C₃Si₇ [I4̄m2] was studied in PBEsol, where its mean atomic volume equals 14 Å3/atom.